Computed values

Zr4GeN2 (space group Cmcm), (130) surface by r2SCAN meta-GGA → γ_surf 1.5 J m-2
(001) Ru4Pt2Ga7 surface (space group #139) by r2SCAN meta-GGA → γ_surf 1.2 J m-2
(10-12) ReAu5Bi6Sb6 surface (space group #147) by r2SCAN meta-GGA → γ_surf 0.5 J m-2
(105) Ta4NbWRe4 surface (space group #139) by r2SCAN meta-GGA → γ_surf 3.7 J m-2
(10-10) Lu3CuSiS7 surface (space group #173) by r2SCAN meta-GGA (remark: perhaps lowered by a distortion) → γ_surf 0.7 J m-2
(311) Mg15BeO16 surface (space group #216) by DFT-LDA (remark: perhaps lowered by a distortion) → γ_surf 1.0 J m-2
(100) Ca3Ir4Ge13 surface (space group #223), a different cut by r2SCAN meta-GGA → γ_surf 1.0 J m-2
(10-11) Ag2Nb2O7 surface (space group #160) by r2SCAN meta-GGA (remark: perhaps lowered by a distortion) → γ_surf 0.6 J m-2